r2SCAN meta-GGA predicts that Ba3Pt4Al4 (Cmcm) has a √⟨u²⟩ per Cartesian component for Ba at 0 K of 0.046 Å, a √⟨u²⟩ per Cartesian component for Pt at 0 K of 0.037 Å and a √⟨u²⟩ per Cartesian component for Al at 0 K of 0.053 Å.